First-principles data

Formula & Space group & System & Functional & Remark & Change in fault energy per 1% of sites, estimated for a dilute random solid solution [mJ/m²] \\
\hline
Re & P63/mmc & Nb on Re's site at the I2 stacking fault on (0001) & r2SCAN meta-GGA & this method missed its lab check & -33.3 \\